amorphous SiO2 of ordinary density, built by bond switching, one CH4 molecule, at one cell's bottleneck, in a ring of 8 Si and 8 O atoms, centred 2.13 Å from the nearest atom of the undisturbed glass, closest contact H to O 2.18 Å, at the transition state; r²SCAN+rVV10 (remark: the glass is a bond-switching model); net molecular charge (Bader) 0.00 e; largest bond distance within the molecule 1.087 angstrom; largest shift in position of a host atom 0.57 angstrom; E_strain (glass) 0.71 eV